DFT results

Crystal  System  Functional  Remark  Interplanar spacing across the van der Waals gap between layers 1 and 2 from the bottom [Å]  Interplanar spacing across the van der Waals gap between layers 2 and 3 from the bottom [Å]  Interplanar spacing across the van der Waals gap between layers 3 and 4 from the bottom [Å]  Interplanar spacing across the van der Waals gap between layers 4 and 5 from the bottom [Å]  Interplanar spacing across the van der Waals gap between layers 5 and 6 from the bottom [Å]
6L MoS$_2$ with AbA-BcB-CaC-AbA-CaC-AbA stacking  site order: bottom to top, uppercase = anion  optB86b-vdW  not checked against measurements  3.037  3.035  3.035  3.036  3.038